Computed values

## monoclinic Al₂Lu₄O₉ (201̄) surface
DFT-r2SCAN results
specific surface energy: 1.39 J/m2

## Cd4TeSe2S (I-42m), (110) surface
r2SCAN+rVV10 results
specific surface energy: 0.47 J/m2

## AgC₂O₂ (101) surface (P2₁/c, No. 14)
r2SCAN+rVV10 results
specific surface energy: 0.39 J/m2

## Hg₃Sn₃Th₂ (010) surface (Pmmm, No. 47)
DFT-r2SCAN results
specific surface energy: 0.79 J/m2

## In2Se2S (I41md), (101) surface
r2SCAN+rVV10 results
specific surface energy: 0.50 J/m2

## Ag₂GeMgS₄ (101) surface (I4̄, No. 82)
DFT-r2SCAN results
remark: may be polar
specific surface energy: 0.50 J/m2

## LiSi2N3 (Cmc21), (110) surface
DFT-r2SCAN results
specific surface energy: 1.86 J/m2

## BaCdO₂ (102) surface (Pnma, No. 62)
r2SCAN+rVV10 results
specific surface energy: 1.01 J/m2

## Hf2ZrSnN (Cmcm), (011) surface
DFT-r2SCAN results
specific surface energy: 1.81 J/m2

## Ba₂S₃Zn (101) surface (Pnma, No. 62)
DFT-r2SCAN results
specific surface energy: 0.55 J/m2

## Hf₆NiTe₂ (101̄0) surface (P6̄2m, No. 189), ISPIN = 1
DFT-r2SCAN results
specific surface energy: 1.31 J/m2

## InN (111) surface (F4̄3m, No. 216)
DFT-r2SCAN results
specific surface energy: 2.17 J/m2

## HfGeTe3 (Pnma), (103) surface
r2SCAN+D4 results
specific surface energy: 0.16 J/m2

## ordered Mg₀.₂Cd₀.₈Se (101̄1) surface (P3m1, No. 156)
DFT-r2SCAN results
remark: perhaps lowered by a distortion
specific surface energy: 0.45 J/m2

## SnNbO4 (Cm), (20-1) surface
DFT-r2SCAN results
remark: may be polar
specific surface energy: 0.75 J/m2

## GaIn₂Na (110) surface (P4/mmm, No. 123)
r2SCAN+rVV10 results
specific surface energy: 0.55 J/m2

## Al₁₄O₃₃Sr₁₂ (211) surface (I4̄, No. 82)
r2SCAN+rVV10 results
remark: perhaps lowered by a distortion
specific surface energy: 1.20 J/m2

## AlF₆K₃ (111) surface (Fm3̄m, No. 225)
r2SCAN+rVV10 results
remark: may be polar
specific surface energy: 0.92 J/m2

## CaGa2S4 (Fddd), (112) surface
DFT-r2SCAN results
specific surface energy: 0.48 J/m2

## Sr3GeBr2 (C2/m), (131) surface
DFT-r2SCAN results
specific surface energy: 0.39 J/m2

## Mg2Pd4AlSn (R-3m), (01-18) surface
DFT-r2SCAN results
specific surface energy: 1.12 J/m2

## Ag₂BaMg₁₀ (001) surface (Fmmm, No. 69)
DFT-r2SCAN results
specific surface energy: 0.73 J/m2

## MgSn₂SrZn (112) surface (P4/nmm, No. 129)
DFT-r2SCAN results
specific surface energy: 0.64 J/m2

## Al₆Ti₇ (101̄4) surface (R3̄m, No. 166)
DFT-r2SCAN results
specific surface energy: 1.78 J/m2

## La10Sn4O3 (I4/mmm), (001) surface
DFT-r2SCAN results
specific surface energy: 0.60 J/m2

## ordered Sn₀.₅Ge₀.₅Te (101̄) surface (Pm, No. 6)
r2SCAN+rVV10 results
specific surface energy: 0.38 J/m2

## Fe₄Zn (112̄3) surface (R3̄m, No. 166)
DFT-r2SCAN results
specific surface energy: 2.29 J/m2

## Na2CdS2 (Ibam), (121) surface
r2SCAN+rVV10 results
specific surface energy: 0.47 J/m2

## YIr2B2C (I4/mmm), (114) surface
DFT-r2SCAN results
specific surface energy: 1.93 J/m2

## NiAl2 (I4/mmm), (105) surface, no spin
DFT-r2SCAN results
specific surface energy: 1.78 J/m2

## AlGe (112̄4) surface (P6₃/mmc, No. 194)
DFT-r2SCAN results
remark: perhaps lowered by a distortion
specific surface energy: 0.18 J/m2

## In₂Te₈Zn₅ (031) surface (C2, No. 5)
r2SCAN+rVV10 results
specific surface energy: 0.47 J/m2